DFT (r2SCAN) run on Ba(NO₃)Cl (101) surface (Pnma, orthorhombic), 3 O termination above Ba finished: surface energy per unit area = 0.37 J/m^2
DFT (r2SCAN) run on NaReO4 (I41/a), (001) surface, ending in 2 O over NaRe finished: surface energy per unit area = 0.25 J/m^2
r2SCAN+rVV10 run on Sr₂CaBi₂ (101̄0) surface (P3̄m1, trigonal), half a plane of Ca termination above SrBi finished: surface energy per unit area = 0.63 J/m^2
r2SCAN+U run on MnSn(BO3)2 (R-3), (10-14) surface, ending in O over O and MnSnB2O2 finished: surface energy per unit area = 0.97 J/m^2
DFT (r2SCAN) run on CeMg2Si2-type BaPd₂As₂ (100) surface, half a plane of PdAs₂ termination above BaPd finished: surface energy per unit area = 0.93 J/m^2
DFT (r2SCAN) run on monoclinic AgO (001) surface, O termination above 2 Ag finished: surface energy per unit area = 1.05 J/m^2
r2SCAN+rVV10 run on C26H28CdN4O8 (P-1), (010) surface, ending in H over half a plane of H, CH, C2ON, CH (out of CH2), H (out of CH2), C, C, C, C, H, half a plane of H, CN and H finished: surface energy per unit area = 0.24 J/m^2
r2SCAN+U run on Zn₂Mo₃O₈ (101̄0) surface (P6₃mc, hexagonal), 2 O termination above Zn₂O₂ finished: surface energy per unit area = 1.65 J/m^2
DFT (r2SCAN) run on zincblende MgS (110) surface, MgS termination above MgS finished: surface energy per unit area = 0.67 J/m^2
DFT (r2SCAN) run on Ag2Pd(SO4)2 (P-1), (010) surface, ending in O over AgSO finished: surface energy per unit area = 0.45 J/m^2
r2SCAN+U run on ScCrF6 (Fm-3m), (100) surface, ending in F over ScCrF4 finished: surface energy per unit area = 0.74 J/m^2
r2SCAN+U run on Ca₂ScWO₆ (010) surface (P2₁/c, monoclinic), O termination above O and Ca finished: surface energy per unit area = 1.39 J/m^2